Calculated properties

With Stillinger-Weber (force field), we obtain for ordered HgS₀.₂₅Se₀.₂₅Te₀.₅ (P1, #1) a volume of 29.9 Å³/atom.